Computed values

r2SCAN+rVV10 with HSE06 band edges gives V on Cu's site in CuInTe2 (I-42d) an unpaired electron count at charge +2 of 2, an unpaired electron count at charge +1 of 3 and an unpaired electron count at charge 0 of 4.
r2SCAN+rVV10 with HSE06 band edges gives Mg_In in AlCu2InTe4 (I-4) (in the growth that favours it most) a charge-state 0 formation energy (EF at the VB maximum) of 0.62 eV and a charge-state -1 formation energy (EF at the VB maximum) of 0.67 eV.
r²SCAN predicts that the (211) surface of K2Sn2O3 (I213) (ending in KSn (out of KSnO) over 2 O, from the bulk band edges) has an electron affinity χ of 1.9 eV.
HSE06 predicts that a Va_Ga-Zn_Ga pair in zinc-blende gallium monophosphide (F-43m) (remark: Zn_Ga–v_Ga can rearrange into a lower defect) has an ε(3-/4-) − Ev of 1.70 eV and an Ec − ε(3-/4-) of 0.54 eV.
HSE06 gives a F_i-La_Zr pair in m-zirconium(IV) oxide (remark: La_Zr–F_i(+1) can rearrange into a lower defect; the host may rearrange around La_Zr–F_i(+1); a lower state of La_Zr–F_i(+1) may be missing; shallow levels aren't counted) a q_max (most positive stable charge) of 1 e.
r²SCAN gives rock-salt strontium monoxide(100) (terminated by SrO over SrO) an occupied surface-state level above the bulk VBM of 0.19 eV, an energy of the lowest unoccupied surface state below the CBM of 0.63 eV and a mean in-plane tensile surface stress of 1.7 N/m.
r2SCAN+rVV10 gives Ge2SeTe(100) (Pmc21) (terminated by a half layer of GeTe over GeSe) a mean in-plane tensile surface stress of 0.8 N/m.
r²SCAN predicts that Bi2O3 (P-421c) has a nearest-neighbour bond length d(Bi–O) of 2.11 angstrom.
r2SCAN with HSE06 band edges gives Va_Se in bismuth copper selenium oxide (P4/nmm) (remark: further charges may be stable) an ε(2+/0) − Ev of 0.75 eV and an Ec − ε(2+/0) of 0.38 eV.
r²SCAN predicts that Cu2GdSi2(103) (I4/mmm) (terminated by Cu over Si) has a mean in-plane tensile surface stress of 0.4 N/m.
r²SCAN gives CaNi3(0001) (R-3m) (terminated by a half layer of Ni over Ca) a surface energy per unit area of 1.2 J m-2.
HSE06 on a learned potential's paths predicts that Cu vacancy diffusion in 2H-CuO2Y (ion charge: 1, path: the easiest) has an E_mig of 1.57 eV.